Calculated properties

Formula	Space group	Case	Theory	⟨v_F⟩ [×10⁵ m/s]
Zr2Ag	I4/mmm	r2SCAN structure	r²SCAN+SOC	5.16